Calculated properties

crystal & case & functional & remark & IR intensity per cell from the dynamic dipole normal to the surface [km/mol] \\
\hline
OH-terminated α-cristobalite SiO$_{2}$(101) with 4.9 single Si-OH groups per nm² & band of the bend of OH bonded to Si (mixed with the Si-O stretch of OH bonded to Si; the 3rd highest in wavenumber of 3 such; 2 modes per cell) at the reacting site before the step Sn-O-H* + HfCl4 → Sn-O-HfCl3* + HCl (earlier: SnCl4 binds at O-H and loses Cl as HCl, then H2O replaces the grafted group's Cl with OH, releasing HCl (three times)), cell covering 1.6 square nanometres & GGA-PBEsol & not checked against measurements & 60 \\